Computed values

Fe₂SiP in Pmc2₁, (010) face, 17.7 Å thick film by PET-MAD-S 1.6 (machine-learned potential) -> surface energy σ 3.62 J/m²
rutile VO₂, (100) face, 9.2 Å thick film by PBE -> surface energy σ 0.45 J/m²
Co₂HfSc in Fm-3m, (110) face, 8.9 Å thick film by BLYP (remark: doubtful: it includes the strain energy of another functional's geometry) -> surface energy σ 1.45 J/m²
CoAl in P-6m2, (11-20) face, 6.8 Å thick film by MEAM (force field) -> surface energy σ 1.97 J/m²
L10 FePt in P4/mmm, (110) surface, 9.5 Å film by WC (remark: doubtful: it includes the strain energy of another functional's geometry) -> surface energy σ 2.50 J/m²
CdO in Fm-3m, (001) face, 7.0 Å thick film by SevenNet-l3i5 (machine-learned potential) -> surface energy σ 0.52 J/m²; vs measured: CdO (Fm-3m): mean surface energy 0.5 J/m² (rough surface enthalpy from heat of dissolution of powder, heat of solution calorimetry)
Ga5P3As2 in R3m, (11-20) surface, 7.8 Å film by LDA (remark: doubtful: it includes the strain energy of another functional's geometry) -> surface energy σ 0.89 J/m²
4H-Ag in P63/mmc, (0001) surface, 16.3 Å film by PW91 -> surface energy σ 0.90 J/m²; vs measured: Ag (Fm-3m): mean surface energy 1.14 J/m²
Si₂CGe in Pmn2₁, (100) face, 3.4 Å thick film by PET-OMat-S (machine-learned potential) -> surface energy σ 0.83 J/m²
NiPdSi₂ in Pmn2₁, (100) face, 5.1 Å thick film by PBEsol -> surface energy σ 1.72 J/m²
Cu₃Pd₂ in R-3m, (10-11) face, 9.3 Å thick film by EAM (force field) -> surface energy σ 1.69 J/m²
fcc Au, (001) face, 8.2 Å thick film by PET-OMAD-S (machine-learned potential) -> surface energy σ 1.21 J/m²; vs measured: Au (fcc, Fm-3m): mean surface energy 1.4 J/m²